DFT results

PF3/PtSi(011) (b < a < c setting, Si-terminated) with 10.1 Si/nm² preadsorbed (1.58 nm² cell) was studied in r2SCAN+rVV10//rev-vdW-DF2 (remark: the same calculation in rev-vdW-DF2 missed its lab check on clean surfaces; it binds differently on the clean surface), where its ΔΔE_ads vs. clean surface (positive = weaker binding) equals 0.37 eV.
Within HSE06 hybrid DFT, Ca(Al)-V(O) in sapphire (Al2O3) (charge +2, spin 1/2, about C1 symmetry, nucleus: O with 4 Al at 1.87 to 2.01 Å, 2.52 Å from the atom with the most spin) is found to have a ¹⁷O isotropic hyperfine coupling constant of -14.2 MHz, an A_dip(¹⁷O) (A∥ = A_iso + 2A_dip) of -18.0 MHz, a ¹⁷O CQ of -1.07 MHz, an asymmetry parameter η of 0.81, an atomic spin population (Voronoi partitioning) of 0.101 electrons and a PAW-sphere s spin population of the atom of 0.003 electrons.
Within HSE06 hybrid DFT, Zn on Cu's site next to Zn on Cu's site in Cu2O in Pn-3m (in its lowest form at each charge) (remark: not checked against measurements) is found to have a transition level ε(0/+) measured from the VBM of 0.80 eV, a linear pressure coefficient of ε(+1/0) − E_VBM of -2 meV/GPa and a ∂(E_CBM − ε(+1/0))/∂P of 26 meV/GPa.
Within harmonic transition-state theory on RPBE//rev-vdW-DF2, the reaction Al(CH3)2Cl* → Al(CH3)Cl* + CH3* on Al-terminated γ-TiAl(110) precovered with 4.4 N(CH3)2 per nm² (1.37 nm² cell) (remark: may be too fast, as any rise to the separated fragments isn't counted) is found to have a log10 of the reactive sticking probability at 300 °C, assuming no blocking by the layer of -32.4.